DFT results

Al<sub>0.66</sub>Hf<sub>0.24</sub>Y<sub>0.1</sub>O<sub>1.62</sub> glass
functional: r2SCAN+rVV10
remark: a learned potential made the glass
material density: 5.169 g cm⁻³
tensile modulus: 137.090 GPa
cation coordination number (mean): 5.179
mean bond distance: 1.957 angstrom
per-atom formation energy: -3.412 eV atom⁻¹

amorphous In2O3, Mn on In's site, mean over sites
functional: DFT-HSE06
remark: this method failed its lab check; a learned potential made the glass
(+/0) donor level above the valence band: 1.50 eV
(+/0) donor level below the conduction band: 0.62 eV

Te<sub>0.45</sub>Ge<sub>0.29</sub>As<sub>0.13</sub>Sb<sub>0.13</sub> glass
functional: r2SCAN+D3
remark: a learned potential made the glass
ΔE<sub>form</sub>: 0.051 eV atom⁻¹

Sn<sub>0.59</sub>Al<sub>0.25</sub>Ga<sub>0.16</sub>O<sub>1.79</sub> glass
functional: r2SCAN+rVV10
remark: a learned potential made the glass
material density: 5.81 g cm⁻³